Computed values

MoBa2N2 [#18] was studied in r²SCAN (remark: the magnetic order is undecided), where its largest site-resolved magnetic moment equals 0.04 μB, its net magnetization equals 0.01 T and its spin polarization ratio at the Fermi energy (absolute value) equals 1 %.